Relaxed structures from a DFT study of Li on Al's site in Ga3AlP4 (P-43m)

They can include metastable forms and reference structures, such as a clean host or a free molecule. Learned potentials proposed many of the starting structures, and made any amorphous part.

A periodic cell (Al11Ga36LiP48, charge -1, atomic moments summing to 0.6 μB), relaxed in r2SCAN with forces of up to 0.11 eV/Å left:
96
Lattice="5.4595 10.9189 5.4595 5.4595 5.4595 -10.9189 -5.4595 10.9189 -5.4595" pbc="T T T"
P 1.339 17.728 -15.019
P 1.367 15.013 -12.296
Ga 2.722 13.649 -10.926
Al -0.001 16.368 -10.928
Ga 2.732 19.114 -10.925
P 4.096 9.545 -9.554
P 1.361 12.275 -9.562
P -1.369 15.007 -9.552
P 4.096 15.011 -9.562
P 1.36 17.742 -9.562
P 4.092 20.478 -9.554
Ga 2.756 5.457 -8.211
Ga 5.511 8.177 -8.211
Ga 2.736 10.91 -8.197
Ga -0.015 13.625 -8.187
Ga 5.465 13.652 -8.187
Ga 2.73 16.375 -8.196
Ga 5.465 19.112 -8.194
Ga 2.727 21.842 -8.188
Ga 5.444 24.569 -8.198
P 4.109 6.828 -6.829
P 1.365 9.552 -6.826
P 6.825 9.57 -6.816
P -1.384 12.275 -6.812
P 4.098 12.279 -6.823
P 1.358 15.004 -6.84
P 6.835 15.015 -6.836
P 4.1 17.737 -6.829
P 9.562 17.727 -6.807
P 1.358 20.469 -6.827
P 6.816 20.483 -6.827
P 4.089 23.189 -6.806
Ga 2.731 8.177 -5.466
Al -0.014 10.909 -5.459
Al 5.459 10.913 -5.457
Ga 2.725 13.645 -5.466
Al 0.002 16.362 -5.465
Al 5.473 16.371 -5.464
Ga 2.736 19.107 -5.463
Ga 8.216 19.096 -5.509
Al 5.454 21.826 -5.46
Ga -2.763 13.623 -5.413
Ga 8.196 13.654 -5.449
P 1.357 6.821 -4.095
P -1.384 9.554 -4.097
P 4.083 9.553 -4.096
P 1.357 12.283 -4.101
P 6.806 12.276 -4.091
P -1.364 15.018 -4.096
P 4.096 15.008 -4.103
P 9.526 14.965 -4.066
P 1.37 17.723 -4.126
P 6.834 17.746 -4.111
P 4.091 20.47 -4.09
Ga -2.757 10.971 -2.757
Ga 2.721 5.451 -2.724
Ga -0.012 8.196 -2.737
Ga 5.453 8.185 -2.735
Ga 2.722 10.921 -2.728
Ga -0.005 13.653 -2.728
Ga 5.465 13.655 -2.726
Ga -2.724 16.383 -2.727
Ga 2.732 16.379 -2.737
Ga 0.038 19.106 -2.734
Ga 5.466 19.098 -2.739
Ga 2.695 21.805 -2.7
P 1.362 4.081 -1.364
P -1.361 6.82 -1.363
P 4.095 6.816 -1.362
P 1.359 9.554 -1.364
P -1.36 12.283 -1.36
P 4.096 12.284 -1.366
P 1.365 15.019 -1.368
P 6.832 15.016 -1.361
P -1.362 17.748 -1.371
P 4.112 17.727 -1.374
P 1.359 20.428 -1.375
Al 0.001 5.445 0.001
Ga 2.735 8.195 0.005
Al -0.003 10.929 -0.003
Al 5.455 10.914 0.009
Ga 8.18 13.638 0.008
Ga 2.728 13.655 0.002
Al -0.003 16.387 -0.004
Al 5.459 16.376 -0.004
Ga 2.719 19.112 -0.04
Li -0.003 21.813 -0.018
P 1.362 6.823 1.36
P 4.092 9.552 1.374
P 1.356 12.284 1.35
P 6.809 12.279 1.377
P 4.097 15.02 1.359
P 1.365 17.743 1.358
Ga 2.755 10.974 2.747
Ga 2.725 16.382 2.724
Ga 5.413 13.629 2.757

A periodic cell (Al11Ga36LiP48, charge +1, atomic moments summing to 1.7 μB), relaxed in r2SCAN:
96
Lattice="5.4595 10.9189 5.4595 5.4595 5.4595 -10.9189 -5.4595 10.9189 -5.4595" pbc="T T T"
Li 0.004 16.367 -16.369
P 1.399 17.789 -14.977
Ga 2.72 16.39 -13.656
Ga 2.732 10.925 -13.645
P 4.095 12.284 -12.28
P 1.361 15.015 -12.288
P 4.098 23.207 -12.278
Ga 2.729 8.19 -10.889
Al 0.002 10.914 -10.91
Al 5.459 10.92 -10.917
Ga -2.724 13.647 -10.918
Ga 2.725 13.651 -10.923
Al -0.002 16.375 -10.922
Al 5.452 16.371 -10.924
Ga 2.727 19.108 -10.92
P 1.364 12.284 -9.555
P 6.821 12.287 -9.554
P -1.368 15.013 -9.554
P 4.087 15.014 -9.554
P 1.359 17.744 -9.56
P 6.81 17.746 -9.567
P 4.095 20.474 -9.553
P 6.824 23.202 -9.552
P 4.098 9.557 -9.547
Ga -0.002 8.186 -8.18
Ga 5.459 8.187 -8.188
Ga 2.725 10.921 -8.188
Ga -0.005 13.647 -8.19
Ga 5.454 13.651 -8.192
Ga 2.725 16.384 -8.193
Ga 5.457 19.106 -8.187
Ga 2.728 21.838 -8.187
Ga 5.444 24.576 -8.197
P 9.496 17.798 -6.879
P 4.092 6.821 -6.824
P 1.362 9.552 -6.824
P 6.829 9.563 -6.818
P -1.367 12.28 -6.825
P 4.093 12.285 -6.824
P 1.366 15.01 -6.832
P 6.823 15.011 -6.824
P 4.093 17.739 -6.823
P 1.361 20.471 -6.824
P 6.827 20.465 -6.825
P 4.093 23.188 -6.815
Al 0.007 5.455 -5.451
Ga 2.727 8.187 -5.462
Al -0.006 10.916 -5.46
Al 5.445 10.915 -5.457
Ga -2.732 13.644 -5.458
Ga 2.725 13.649 -5.459
Al -0.001 16.375 -5.473
Al 5.458 16.376 -5.46
Ga 2.727 19.107 -5.463
Ga 8.189 13.656 -5.447
P 1.362 6.824 -4.092
P 4.086 9.549 -4.091
P -1.371 9.555 -4.096
P 1.359 12.283 -4.099
P 6.813 12.273 -4.093
P -1.36 15.021 -4.088
P 4.093 15.012 -4.096
P 9.514 14.988 -4.06
P 1.363 17.731 -4.102
P 6.819 17.733 -4.085
P 4.099 20.456 -4.098
Ga 0.032 2.729 -2.727
Ga 2.731 5.462 -2.73
Ga -0.007 8.191 -2.732
Ga 5.46 8.189 -2.732
Ga 2.726 10.924 -2.732
Ga -0.002 13.647 -2.732
Ga 5.454 13.649 -2.73
Ga 2.728 16.378 -2.73
Ga 8.191 16.369 -2.726
Ga 0.011 19.117 -2.726
Ga 2.729 21.828 -2.726
P 1.37 4.098 -1.358
P 4.093 6.827 -1.365
P 1.362 9.556 -1.371
P -1.361 12.289 -1.359
P 4.095 12.28 -1.364
P 1.363 15.011 -1.361
P 6.816 14.998 -1.356
P 4.099 17.725 -1.361
P 1.394 20.45 -1.402
Ga 2.724 8.192 -0.004
Al 5.458 10.916 0.001
Ga 2.733 13.645 -0.001
Al 0 16.38 0.002
Ga 2.72 19.119 -0.014
P 4.093 9.549 1.364
P 6.831 12.274 1.362
P 4.09 15.003 1.375
Ga 2.728 5.467 2.729
Ga 2.722 10.918 2.722

A periodic cell (Al11Ga36LiP48, charge +3, atomic moments summing to 0.4 μB), relaxed in r2SCAN:
96
Lattice="5.4595 10.9189 5.4595 5.4595 5.4595 -10.9189 -5.4595 10.9189 -5.4595" pbc="T T T"
P 0.042 16.44 -16.318
Ga 0.044 13.658 -13.664
Ga 2.744 10.909 -13.625
P 4.097 12.285 -12.275
P 1.366 15.049 -12.307
P 4.119 17.785 -12.257
P 4.094 23.207 -12.279
Al -0.001 10.922 -10.907
Ga 2.735 13.657 -10.92
Al 0.023 16.38 -10.894
Al 5.455 16.36 -10.92
Ga 2.739 19.1 -10.872
Al 5.466 21.834 -10.905
P 4.096 9.555 -9.569
P 1.355 12.29 -9.555
P 6.818 12.299 -9.553
P -1.362 15.018 -9.551
P 4.085 15.024 -9.55
P 6.782 17.802 -9.589
P 1.364 17.75 -9.534
P 4.097 20.487 -9.54
P 6.831 23.188 -9.542
Ga 8.083 16.421 -8.289
Ga 2.727 5.499 -8.22
Ga -0.017 8.211 -8.163
Ga 2.713 10.941 -8.172
Ga -2.76 10.96 -8.171
Ga 5.436 13.642 -8.197
Ga 0.007 13.664 -8.186
Ga 2.73 16.383 -8.176
Ga 5.449 19.129 -8.161
Ga 2.75 21.833 -8.157
Ga 5.292 8.391 -7.974
Li 9.504 14.993 -6.861
P 4.098 6.8 -6.811
P 1.367 9.56 -6.817
P 6.871 9.576 -6.795
P -1.356 12.265 -6.806
P 4.094 12.287 -6.815
P 1.366 15.015 -6.817
P 6.814 15.012 -6.831
P 9.579 17.645 -6.793
P 4.099 17.748 -6.816
P 1.368 20.48 -6.812
P 6.848 20.457 -6.799
P 4.113 23.235 -6.835
Ga 2.743 2.751 -5.466
Ga -2.581 13.746 -5.507
Ga 2.731 13.657 -5.451
Al 0 16.376 -5.471
Al 5.448 16.379 -5.452
Ga 2.748 19.128 -5.463
Al 0.006 5.462 -5.445
Ga -2.751 8.197 -5.41
Ga 2.717 8.201 -5.434
Al 0.024 10.921 -5.439
Al 5.441 10.922 -5.447
Ga 8.091 13.56 -5.418
Ga 8.185 19.071 -5.42
P 9.594 15.054 -4.19
P 1.367 6.816 -4.083
P -1.368 9.57 -4.097
P 4.094 9.557 -4.085
P 1.376 12.293 -4.087
P 4.099 15.017 -4.085
P 1.415 17.717 -4.117
P 6.792 17.753 -4.083
P 4.067 20.495 -4.061
P 6.793 12.258 -4.035
P -1.335 15.033 -4.038
Ga 0.038 19.024 -2.815
Ga 0.039 2.7 -2.714
Ga 2.746 5.458 -2.72
Ga 0.003 8.186 -2.715
Ga 5.461 8.198 -2.719
Ga -2.624 10.909 -2.657
Ga 2.735 10.928 -2.722
Ga 0.046 13.653 -2.706
Ga 5.447 13.67 -2.7
Ga 2.757 16.375 -2.704
P 4.098 6.828 -1.358
P 1.366 9.562 -1.368
P 4.099 12.288 -1.351
P 6.848 15.038 -1.384
P 1.364 4.067 -1.328
P 1.383 15.032 -1.348
P 4.079 17.771 -1.337
P 1.261 20.52 -1.308
Al 0.013 5.474 0.006
Ga 2.718 8.182 -0.014
Al 5.465 10.924 0.002
Ga 2.756 13.668 0.003
P 6.833 12.294 1.35
P 4.084 9.552 1.363
P 4.114 14.998 1.402
Ga 2.72 5.489 2.717

A periodic cell (Al5Ga18LiP24, charge +4), relaxed in HSE06 with forces of up to 0.13 eV/Å left:
48
Lattice="-5.4595 -5.4595 5.4595 -5.4595 5.4595 5.4595 -5.4595 0 -10.9189" pbc="T T T"
P -6.735 -1.258 -9.621
Ga -8.137 0.082 -8.192
P -9.538 -1.291 -6.803
P -6.843 1.416 -6.743
Ga -7.853 -2.388 -5.694
Al -10.881 0.086 -5.404
Al -5.418 0.091 -5.386
Ga -8.216 2.81 -5.357
P -10.81 -5.339 -5.337
P -12.282 -1.289 -4.06
P -6.759 -1.299 -4.002
P -9.511 1.399 -4.045
Ga -2.78 0.081 -2.768
Ga -10.829 2.808 -2.754
Ga -13.658 0.083 -2.655
Ga -8.138 0.087 -2.679
Ga -11.155 -2.386 -2.387
P -12.202 1.413 -1.369
P -6.745 -4.018 -1.289
P -15.091 -1.26 -1.262
P -9.454 -1.298 -1.297
P -4.048 -1.325 -1.319
P -6.777 1.409 -1.302
P -9.563 4.147 -1.298
Al -5.443 0.005 0.049
Ga -8.124 -2.681 0.08
Al -10.833 0.096 0.061
Ga -8.143 2.756 0.058
P -9.539 -3.989 1.399
P -12.219 -1.309 1.367
P -9.479 1.407 1.427
P -4.04 1.374 1.368
P -6.789 4.137 1.419
P -6.771 -1.35 1.459
Ga -5.39 2.689 2.692
Ga -10.879 -2.68 2.813
Ga -5.414 -2.722 2.806
Ga -8.145 0.024 2.785
Ga -10.832 2.751 2.762
Ga -13.332 -0.216 3.054
P -6.792 1.417 4.138
Li -6.819 4.115 4.107
P -6.73 -4.166 4.203
P -9.479 -1.349 4.155
Ga -8.135 -2.721 5.519
Al -10.856 0.004 5.512
Ga -8.235 2.691 5.54
P -9.554 1.383 6.902

A periodic cell (Al5Ga18LiP24, charge +3, net moment 1 μB), relaxed in HSE06 with forces of up to 0.10 eV/Å left:
48
Lattice="-5.4595 -5.4595 5.4595 -5.4595 5.4595 5.4595 -5.4595 0 -10.9189" pbc="T T T"
P -6.744 -1.279 -9.608
Ga -8.137 0.042 -8.146
P -6.825 1.423 -6.756
P -9.493 -1.348 -6.74
Ga -8.036 -2.639 -5.414
Al -10.86 0.065 -5.411
Al -5.427 0.064 -5.409
Ga -8.202 2.805 -5.357
P -10.824 -5.346 -5.334
P -12.267 -1.296 -4.054
P -6.749 -1.308 -4.015
P -9.513 1.4 -4.038
Ga -2.781 0.096 -2.778
Ga -5.377 -2.686 -2.688
Ga -8.115 0.076 -2.693
Ga -10.834 2.809 -2.718
Ga -13.629 0.09 -2.638
Ga -11.074 -2.436 -2.442
P -9.528 4.204 -1.354
P -6.739 -4.019 -1.301
P -15.085 -1.26 -1.261
P -9.436 -1.299 -1.302
P -4.034 -1.316 -1.313
P -12.213 1.437 -1.335
P -6.773 1.418 -1.308
Al -5.436 0.019 0.05
Al -10.836 0.085 0.037
Ga -8.154 2.789 0.02
Ga -8.105 -2.684 0.072
P -9.55 -3.987 1.382
P -12.222 -1.292 1.364
P -9.489 1.427 1.406
P -4.024 1.363 1.389
P -6.791 4.138 1.413
P -6.76 -1.344 1.461
Ga -5.385 2.692 2.693
Ga -10.89 -2.658 2.799
Ga -5.393 -2.703 2.825
Ga -13.46 0.004 2.848
Ga -8.147 0.044 2.767
P -9.473 -1.341 4.148
P -6.783 1.412 4.143
Li -6.824 4.125 4.112
P -6.737 -4.159 4.193
Ga -8.132 -2.72 5.524
Al -10.867 0.008 5.498
Ga -8.232 2.683 5.551
P -9.553 1.375 6.911

A periodic cell (Al5Ga18LiP24, charge +2), relaxed in HSE06 with forces of up to 0.12 eV/Å left:
48
Lattice="-5.4595 -5.4595 5.4595 -5.4595 5.4595 5.4595 -5.4595 0 -10.9189" pbc="T T T"
P -6.768 -1.308 -9.591
Ga -8.161 -0.04 -8.059
P -6.843 1.413 -6.736
P -9.421 -1.487 -6.577
Al -5.394 0.027 -5.464
Al -10.827 0.027 -5.402
P -10.886 -5.371 -5.336
Ga -8.19 2.826 -5.329
Ga -8.12 -3.017 -5.02
P -6.726 -1.335 -4.071
P -12.279 -1.295 -4.033
P -9.514 1.409 -4.024
Ga -2.794 0.108 -2.791
Ga -5.369 -2.662 -2.683
Ga -8.07 0.055 -2.736
Ga -10.81 2.843 -2.67
Ga -13.612 0.117 -2.598
Ga -11.092 -2.43 -2.407
P -9.434 4.355 -1.511
P -15.101 -1.259 -1.251
P -9.397 -1.311 -1.32
P -4.021 -1.312 -1.304
P -6.773 1.426 -1.32
P -12.21 1.473 -1.289
Ga -8.17 2.866 -0.064
Ga -8.063 -2.72 0.044
Al -10.822 0.065 0.005
Al -5.439 0.024 0.056
P -9.562 -3.981 1.36
P -12.232 -1.238 1.379
P -4.018 1.324 1.435
P -9.481 1.462 1.36
P -6.793 4.141 1.404
P -6.752 -1.359 1.469
Ga -13.588 0.448 2.427
Ga -8.143 0.065 2.739
Ga -5.387 2.689 2.698
Ga -10.907 -2.631 2.776
Ga -5.364 -2.682 2.88
P -9.463 -1.342 4.139
P -12.183 1.41 4.109
Li -6.866 4.098 4.085
P -6.76 -4.164 4.187
P -6.776 1.395 4.159
Ga -8.142 -2.734 5.547
Al -10.873 0.011 5.478
Ga -8.237 2.667 5.571
P -9.566 1.366 6.931

A periodic cell (Al5Ga18LiP24, charge +1, net moment 3 μB), relaxed in HSE06:
48
Lattice="-5.4595 -5.4595 5.4595 -5.4595 5.4595 5.4595 -5.4595 0 -10.9189" pbc="T T T"
P -6.811 1.369 -6.828
Ga -8.177 -2.707 -5.471
Al -5.449 0.007 -5.455
Ga -8.167 2.724 -5.43
Li -10.92 5.363 -5.429
P -9.511 -4.033 -4.058
P -6.817 -1.348 -4.096
P -9.546 1.364 -4.095
Ga -10.931 -2.709 -2.732
Ga -5.465 -2.726 -2.738
Ga -8.182 0.002 -2.728
Ga -2.729 0.003 -2.73
Ga -10.871 2.718 -2.706
P -6.825 -4.08 -1.364
P -9.551 -1.351 -1.363
P -4.106 -1.354 -1.376
P -12.284 1.369 -1.358
P -6.821 1.371 -1.367
P -9.545 4.11 -1.36
Ga -8.189 -2.719 -0.003
Al -10.912 0.005 0.008
Al -5.466 0.005 -0.009
Ga -8.19 2.727 -0.005
P -9.552 -4.08 1.359
P -12.272 -1.355 1.37
P -6.826 -1.354 1.36
P -9.555 1.374 1.364
P -4.097 1.373 1.355
P -6.838 4.108 1.355
P -1.493 -1.479 1.486
Ga -10.914 -2.728 2.731
Ga -5.451 -2.713 2.728
Ga -13.644 -0.002 2.726
Ga -8.197 -0.002 2.722
Ga -5.504 2.727 2.704
Ga -2.763 0.036 2.757
P -6.85 -4.05 4.065
P -9.562 -1.352 4.09
P -4.109 -1.358 4.11
P -6.834 1.365 4.086
Ga -8.22 2.716 5.417
Ga -8.195 -2.715 5.459
Al -10.931 0 5.45
Al -5.465 0.021 5.46
P -6.819 -1.358 6.809
P -9.574 1.367 6.823
Ga -8.166 0.035 8.161
P -9.454 -1.451 9.45

A periodic cell (Al5Ga18LiP24, charge -1, net moment 1 μB), relaxed in HSE06 with forces of up to 0.21 eV/Å left:
48
Lattice="-5.4595 -5.4595 5.4595 -5.4595 5.4595 5.4595 -5.4595 0 -10.9189" pbc="T T T"
P -6.801 1.372 -6.835
Al -5.462 -0.002 -5.477
Ga -8.191 2.755 -5.517
Ga -8.232 -2.765 -5.424
P -9.594 -4.127 -4.088
P -6.821 -1.364 -4.109
P -9.532 1.366 -4.115
P -12.393 3.967 -3.963
Ga -10.874 -2.73 -2.755
Ga -5.455 -2.718 -2.737
Ga -13.664 -0.057 -2.712
Ga -8.179 0.003 -2.739
Ga -2.704 0.059 -2.745
Ga -10.862 2.697 -2.698
P -6.811 -4.078 -1.359
P -9.557 -1.334 -1.362
P -4.08 -1.346 -1.394
P -12.302 1.36 -1.357
P -6.806 1.372 -1.379
P -9.526 4.105 -1.361
Ga -8.192 -2.71 -0.014
Al -10.919 0.014 0.01
Al -5.446 0 -0.018
Ga -8.161 2.742 0
P -9.566 -4.085 1.333
P -6.814 -1.352 1.345
P -4.082 1.367 1.323
P -12.294 -1.348 1.356
P -9.544 1.381 1.358
P -6.805 4.108 1.364
Ga -10.916 -2.707 2.707
Ga -5.499 -2.747 2.745
Ga -8.18 0.006 2.718
Ga -2.752 0.041 2.748
Ga -13.656 0.054 2.71
Ga -5.391 2.749 2.718
P -6.827 -4.107 4.097
P -4.104 -1.374 4.101
P -9.561 -1.339 4.085
P -6.796 1.367 4.067
P -4.116 4.092 4.109
Ga -8.161 -2.729 5.398
Ga -8.197 2.705 5.406
Li -5.487 5.432 5.409
Al -10.913 0.02 5.458
Al -5.465 -0.002 5.465
P -6.819 -1.369 6.814
P -9.548 1.364 6.842

A periodic cell (Al5Ga18LiP24, charge -2), relaxed in HSE06:
48
Lattice="-5.4595 -5.4595 5.4595 -5.4595 5.4595 5.4595 -5.4595 0 -10.9189" pbc="T T T"
P -6.815 1.345 -6.855
Li -10.921 -5.452 -5.456
Al -5.453 0.007 -5.491
Ga -8.203 2.733 -5.528
Ga -8.212 -2.742 -5.416
P -9.562 -4.091 -4.098
P -6.804 -1.339 -4.101
P -9.561 1.385 -4.101
Ga -10.877 -2.741 -2.751
Ga -5.458 -2.711 -2.718
Ga -13.665 -0.065 -2.707
Ga -8.201 0.011 -2.745
Ga -2.705 0.058 -2.715
Ga -10.986 2.73 -2.739
P -4.066 -1.366 -1.369
P -6.824 1.373 -1.375
P -9.554 4.087 -1.386
P -6.814 -4.089 -1.345
P -9.564 -1.332 -1.346
P -12.303 1.345 -1.34
Ga -8.191 -2.709 -0.001
Al -10.94 0.007 0.024
Al -5.439 0.007 -0.025
Ga -8.19 2.746 -0.003
P -9.567 -4.089 1.343
P -6.816 -1.331 1.343
P -4.076 1.347 1.339
P -12.313 -1.365 1.366
P -9.555 1.374 1.373
P -6.828 4.086 1.385
Ga -10.923 -2.71 2.715
Ga -5.502 -2.74 2.746
Ga -2.717 -0.066 2.703
Ga -8.179 0.01 2.742
Ga -13.674 0.057 2.713
Ga -5.394 2.731 2.737
P -6.814 -4.091 4.095
P -4.109 -1.37 4.108
P -9.576 -1.34 4.1
P -6.82 1.385 4.099
P -4.112 4.095 4.107
Ga -8.166 -2.743 5.41
Al -10.931 0.005 5.49
Al -5.462 0 5.459
Ga -8.178 2.732 5.524
P -6.812 -1.372 6.809
P -6.811 4.091 6.812
P -9.567 1.344 6.851

A periodic cell (Al5Ga18LiP24, charge -1, net moment 1 μB), relaxed in HSE06 with forces of up to 0.12 eV/Å left:
48
Lattice="-5.4595 -5.4595 5.4595 -5.4595 5.4595 5.4595 -5.4595 0 -10.9189" pbc="T T T"
P -6.819 1.357 -6.85
Al -5.457 0.014 -5.466
Ga -8.209 -2.726 -5.415
Ga -8.164 2.705 -5.431
P -9.533 -4.105 -4.104
P -6.814 -1.338 -4.092
P -9.571 1.377 -4.078
Ga -10.877 -2.752 -2.76
Ga -5.465 -2.706 -2.712
Ga -13.62 0.036 -2.75
Ga -8.195 0.009 -2.728
Ga -2.731 0.056 -2.715
Ga -10.975 2.751 -2.728
P -9.562 -1.35 -1.359
P -4.086 -1.349 -1.358
P -6.832 1.383 -1.365
P -9.561 4.105 -1.372
P -6.815 -4.082 -1.338
P -12.287 1.37 -1.332
Ga -8.191 -2.708 0.005
Al -10.928 0.001 0.013
Al -5.463 0.015 -0.01
Ga -8.209 2.742 -0.001
P -9.568 -4.076 1.352
P -12.292 -1.351 1.388
P -6.826 -1.333 1.358
P -9.568 1.377 1.376
P -4.079 1.362 1.355
P -6.852 4.106 1.367
Ga -10.92 -2.717 2.731
Ga -2.719 -0.054 2.712
Ga -8.197 0.008 2.737
Ga -13.664 0.053 2.735
Ga -5.502 2.707 2.705
Ga -5.506 -2.727 2.751
P -6.814 -4.103 4.077
P -9.564 -1.353 4.104
P -4.105 -1.366 4.106
P -6.845 1.375 4.113
Ga -8.161 -2.75 5.416
Al -10.924 0.001 5.478
Al -5.456 0.005 5.456
Ga -8.194 2.752 5.517
Li -5.465 5.454 5.459
P -6.813 -1.373 6.813
P -9.58 1.368 6.839
P -6.82 4.086 6.82
P -9.431 -1.484 9.431

A periodic cell (Al5Ga18LiP24), relaxed in HSE06 with forces of up to 0.13 eV/Å left:
48
Lattice="-5.4595 -5.4595 5.4595 -5.4595 5.4595 5.4595 -5.4595 0 -10.9189" pbc="T T T"
P -6.817 1.374 -6.841
Al -10.918 0.035 -5.458
Al -5.476 -0.004 -5.481
Ga -8.194 2.774 -5.49
Ga -8.214 -2.758 -5.44
Li -10.897 5.375 -5.434
P -9.516 -4.131 -4.05
P -12.233 -1.392 -4.126
P -6.826 -1.362 -4.1
P -9.551 1.402 -4.106
P -4.118 1.368 -4.12
Ga -13.596 -0.001 -2.774
Ga -2.763 -0.01 -2.766
Ga -10.867 -2.749 -2.741
Ga -5.469 -2.73 -2.727
Ga -8.197 0.009 -2.745
Ga -10.919 2.772 -2.743
P -4.109 -1.359 -1.373
P -9.552 -1.342 -1.351
P -12.286 1.38 -1.364
P -6.825 1.366 -1.374
P -9.545 4.105 -1.366
Ga -8.189 -2.724 -0.002
Al -10.921 0.016 0.009
Al -5.469 0.005 -0.005
Ga -8.194 2.724 -0.008
P -6.835 4.097 1.35
P -12.283 -1.354 1.372
P -6.828 -1.358 1.367
P -1.467 -1.343 1.44
P -9.553 1.368 1.375
P -4.105 1.377 1.359
Ga -5.481 -2.76 2.745
Ga -10.919 -2.724 2.721
Ga -8.181 0.009 2.744
Ga -5.462 2.768 2.729
Ga -13.622 0.02 2.756
Ga -2.785 0.016 2.768
P -6.887 -4.133 4.035
P -9.547 -1.369 4.098
P -4.134 -1.389 4.131
P -12.257 1.366 4.125
P -6.824 1.397 4.102
Ga -8.164 -2.758 5.451
Al -10.902 -0.005 5.475
Ga -8.193 2.761 5.473
P -9.553 1.366 6.836
P -9.486 -1.335 9.469

A periodic cell (Al5Ga18LiP24, net moment 2 μB), relaxed in HSE06 with forces of up to 0.11 eV/Å left:
48
Lattice="-5.4595 -5.4595 5.4595 -5.4595 5.4595 5.4595 -5.4595 0 -10.9189" pbc="T T T"
P -6.84 1.347 -6.831
Li -10.893 -5.409 -5.466
Ga -8.153 -2.713 -5.512
Al -5.457 -0.002 -5.484
Ga -8.221 2.744 -5.51
P -6.813 -1.36 -4.098
P -9.556 1.374 -4.104
P -4.101 1.36 -4.111
P -9.424 -3.978 -3.971
Ga -2.763 -0.059 -2.757
Ga -10.951 2.747 -2.767
Ga -10.97 -2.719 -2.707
Ga -13.654 -0.046 -2.715
Ga -8.199 0.007 -2.746
Ga -5.461 2.724 -2.737
P -9.555 -1.357 -1.359
P -15.02 -1.324 -1.355
P -12.275 1.352 -1.381
P -6.819 1.354 -1.371
P -9.562 4.073 -1.365
P -4.098 -1.388 -1.345
Ga -8.191 -2.731 -0.004
Al -10.929 0.008 0.01
Al -5.451 0.003 -0.003
Ga -8.19 2.712 -0.003
P -12.28 -1.389 1.345
P -6.828 -1.364 1.363
P -1.358 -1.319 1.356
P -9.556 1.358 1.374
P -4.105 1.355 1.38
P -6.82 4.072 1.361
Ga -5.408 -2.724 2.707
Ga -8.183 0.006 2.745
Ga -2.726 -0.04 2.712
Ga -10.919 2.726 2.734
Ga -13.618 -0.062 2.752
Ga -5.426 2.751 2.765
P -6.96 -3.981 3.972
P -9.574 -1.355 4.096
P -4.108 -1.356 4.105
P -12.28 1.362 4.106
P -6.824 1.374 4.103
Ga -8.233 -2.712 5.495
Al -10.928 0 5.482
Al -5.465 0.007 5.464
Ga -8.157 2.744 5.504
P -6.822 -1.363 6.812
P -9.543 1.345 6.827

A periodic cell (Al5Ga18LiP24, charge +4), relaxed in DD-RSH-CAM with forces of up to 0.16 eV/Å left:
48
Lattice="-5.4595 -5.4595 5.4595 -5.4595 5.4595 5.4595 -5.4595 0 -10.9189" pbc="T T T"
P -6.728 -1.252 -9.627
Ga -8.139 0.072 -8.189
P -9.546 -1.295 -6.794
P -6.837 1.409 -6.749
Ga -7.866 -2.402 -5.677
Al -10.882 0.09 -5.405
Al -5.422 0.091 -5.384
Ga -8.215 2.808 -5.364
P -10.801 -5.332 -5.327
P -12.273 -1.293 -4.067
P -6.757 -1.298 -4
P -9.514 1.398 -4.048
Ga -2.78 0.087 -2.768
Ga -10.836 2.805 -2.753
Ga -13.656 0.075 -2.656
Ga -8.138 0.09 -2.68
Ga -11.138 -2.401 -2.401
P -12.206 1.406 -1.363
P -6.742 -4.018 -1.287
P -15.098 -1.254 -1.255
P -9.453 -1.295 -1.296
P -4.043 -1.322 -1.316
P -6.774 1.408 -1.298
P -9.573 4.157 -1.303
Al -5.442 0.003 0.047
Ga -8.122 -2.68 0.081
Al -10.829 0.097 0.058
Ga -8.146 2.764 0.053
P -9.547 -3.986 1.395
P -12.223 -1.298 1.357
P -9.479 1.406 1.423
P -4.041 1.366 1.363
P -6.787 4.14 1.423
P -6.767 -1.347 1.459
Ga -5.384 2.689 2.692
Ga -10.886 -2.672 2.809
Ga -5.415 -2.727 2.808
Ga -8.144 0.026 2.787
Ga -10.828 2.752 2.764
Ga -13.346 -0.199 3.04
P -6.789 1.422 4.141
Li -6.813 4.121 4.113
P -6.723 -4.175 4.211
P -9.483 -1.347 4.157
Ga -8.134 -2.724 5.517
Al -10.86 0.002 5.512
Ga -8.234 2.691 5.547
P -9.558 1.374 6.902

A periodic cell (Al5Ga18LiP24, charge +3, net moment 1 μB), relaxed in DD-RSH-CAM with forces of up to 0.14 eV/Å left:
48
Lattice="-5.4595 -5.4595 5.4595 -5.4595 5.4595 5.4595 -5.4595 0 -10.9189" pbc="T T T"
P -6.736 -1.272 -9.614
Ga -8.136 0.034 -8.143
P -6.818 1.421 -6.762
P -9.497 -1.352 -6.729
Ga -8.055 -2.655 -5.393
Al -10.861 0.068 -5.411
Al -5.429 0.064 -5.412
Ga -8.201 2.803 -5.36
P -10.815 -5.338 -5.325
P -12.257 -1.301 -4.059
P -6.748 -1.309 -4.019
P -9.518 1.399 -4.04
Ga -2.782 0.102 -2.779
Ga -5.375 -2.686 -2.686
Ga -8.114 0.076 -2.695
Ga -10.838 2.809 -2.715
Ga -13.625 0.082 -2.638
Ga -11.046 -2.456 -2.464
P -9.531 4.216 -1.36
P -6.738 -4.026 -1.301
P -15.092 -1.254 -1.253
P -9.434 -1.297 -1.3
P -4.029 -1.313 -1.31
P -12.219 1.435 -1.325
P -6.771 1.417 -1.304
Al -5.435 0.016 0.048
Al -10.835 0.083 0.034
Ga -8.157 2.795 0.016
Ga -8.103 -2.686 0.072
P -9.559 -3.985 1.377
P -12.231 -1.279 1.361
P -9.491 1.425 1.401
P -4.023 1.353 1.386
P -6.79 4.139 1.417
P -6.757 -1.341 1.461
Ga -5.379 2.693 2.693
Ga -10.897 -2.651 2.796
Ga -5.394 -2.706 2.827
Ga -13.485 0.033 2.825
Ga -8.147 0.047 2.769
P -6.78 1.417 4.146
Li -6.819 4.131 4.118
P -6.73 -4.168 4.2
P -9.475 -1.339 4.151
Ga -8.13 -2.724 5.523
Al -10.869 0.005 5.499
Ga -8.231 2.683 5.558
P -9.557 1.365 6.912
